DFT results

When one impact of a neutral 25 eV Ar atom on amorphous SiO2 with Si-CH3 at a density of 4.1 nm⁻² (incident along the normal, aimed at a point 0.1 Å from the highest Si atom, on a line that passes 1.28 Å from H 1.7 Å above the top and 1.40 Å from C 0.8 Å above the top, slab at 0 K) is calculated with PBEsol on r2SCAN geometries (remark: not checked against measurements; one trajectory, not a mean; a learned potential made the glass; too near zero to tell its sign), the lasting change in total energy on going from the undisturbed target and free incident particle to the relaxed target plus any departed particles at rest is 0.07 eV.
We ran hybrid DFT (HSE06) on a Si vacancy with added H near the interface of SiO2 on Si(001) (model 2) (2.7 Å into the Si from interface 1) (remark: one site in one model; this method missed its lab check) and found that its isotropic Si-29 hyperfine coupling constant of the atom with the largest spin density, charge state 0 is -214.9 MHz.
When a Be atom occupying a Ni lattice site in NiAl [Pm-3m, #221] is calculated with DFT (r2SCAN) (remark: not checked against measurements), the solution energy of Be relative to bulk Be and bulk Ni is 1.32 eV.
When the aqueous cleavage of the Si-O bond of Si(CH2CH2CF3)(OH)2-OSiH3 (a cluster model of a low-k film or a silane's monolayer) by water (3 further explicit waters, in pure water, associative path) is calculated with PBE0-D3(BJ)/SMD//B3LYP-D4 (remark: this method missed its lab check), the complexation free energy at 25 °C (reactant complex minus separated reactants) is 7.0 kJ mol⁻¹, the Gibbs free energy change for forming the intermediate adduct from the separated reactants at 25 °C is 99.4 kJ mol⁻¹ and the ΔGPC relative to isolated reactants (T = 25 °C) is 22.2 kJ mol⁻¹.
We ran r2SCAN+rVV10 on La:HfO2 in the antipolar Pbca phase, 6.25 cation% La, with compensating V_O on 1.56% of O sites (clamped to the polar phase's (001) plane at -2% biaxial strain, in its own lowest orientation, one quasi-random Hf30La2O63 cell) and found that its average volume per cation is 33.53 Å³ and its mean in-plane stress (tensile positive) is -0.1 GPa.
We ran HSE06 on r2SCAN geometries on an O atom (bonded to 2 In and 2 Ga; 3.84 Å from the defect) at interstitial H (charge +1; as a hydroxyl; nearest metals Ga at 2.3 Å, Zn at 2.3 Å, Ga at 2.4 Å, Ga at 2.5 Å and In at 2.8 Å) in amorphous In-Ga-Zn oxide (In:Ga:Zn = 1:4:1) (remark: such values missed their lab check; a learned potential made the glass) and found that its ¹⁷O quadrupolar coupling constant C_Q is 2.52 MHz.
We ran PBEsol ΔSCF on HSE06 geometries on an added F atom (bonded to 2 Hf at 2.13 to 2.19 Å with an angle of 102°; 0.9 Å into the amorphous HfO2 from the interface) at an O vacancy with added 2 F (charge 0; 0.3 Å into the amorphous HfO2 from the interface) in a stack of amorphous HfO2 film on amorphous InGa3Zn2O8 (remark: atoms' shifts narrowly missed their lab check; one small model of the interface) and found that its core-level F 1s binding energy (on a scale that puts the mean O 1s line of the amorphous HfO2 at 531 eV, calibrated to one measured line of each element) is 685.28 eV.
We ran RPBE on substitutional As adjacent to substitutional P in Ge (at the measured lattice, charge 0, C3v symmetry) and found that its mean P–Ge distance over 3 neighbors of the defect P atom in a 64-site cell with one k-point is 2.344 Å.